cubic Cu$_3$CoMo$_4$Nb$_4$Ti$_4$ (P$\bar{4}$3m, no. 215)
functional: HISS
remark: doubtful: it includes the strain energy of another functional's geometry
E$_{mix}$ (ref. TiNbMoCo and TiNbMoCu, both F$\bar{4}$3m): -50.06 meV per atom